| Crystal | Symmetry | System | Functional | Remark | Result |
|---|---|---|---|---|---|
| bare β-Si3N4(0001) | - | etch step Br2(g) → Br (on 1 N and 1 Si) + Br (on 1 Si) (Br2 breaking its Br-Br bond), 1.50 nm² cell | r2SCAN+rVV10 | the surface is metastable, as it has a lower form | dipole change Δμ per cell along the outward surface normal (adsorbed-product state minus starting surface) 0.04 e Å |
| C-type Y₂O₃ | - | Ge dopant on an Y site (Ge_Y), Y site with 6 O ligands, mean bond length 2.28 Å, net spin moment 1 μB when the charge is -2 and 0 μB when it is -3 | DD-r2SCAN | the host also self-traps holes; such values missed their lab check | vertical optical emission energy, defect to valence band, charge -3 before capture 5.16 eV |
| (2×2)-O/Ru(0001) (0.25 ML, hcp hollow) | - | C atom (bonded to 3 H and N) of intact adsorbed HNEtMe, adsorbed at a surface density of 0.99 × 10¹⁴ per cm² | r2SCAN+rVV10 | - | bonded C–H distance 1.09 Å; bonded C–N distance 1.48 Å; vertical offset Δz from the highest non-H atom of the pre-adsorption surface 1.9 Å |
| HfO2 | Pca21 | Si on Hf's site next to interstitial O, charge +1, spin 1/2, about C1 symmetry, nucleus: Hf with 8 O at 2.03 to 2.87 Å, 2.87 Å from the atom with the most spin | DD-PBE0 on HSE06 geometries | the electron may be partly the host's own | ∫(ρ↑ − ρ↓) dV over the atom's Voronoi cell 0.000 electrons |